Calculated properties

compound, case, method, remark, harmonic wavenumber [cm-1]
low-cristobalite SiO₂(101) (single-silanol coverage: 4.9 nm⁻²), "band of the Si-O stretch of OH bonded to Si (mixed with the bend of OH bonded to Si; motion of the slab's own bonds; the lower in wavenumber of 2 such; one mode per cell) at the reacting site before the step O-MoCl4* + N2H4 → O-MoCl3(NHNH2)* + HCl (earlier: MoCl5 binds at O-H and loses Cl as HCl), cell area 1.6 nm²", DFT-PBEsol, such values missed their lab check in r2SCAN+rVV10, 903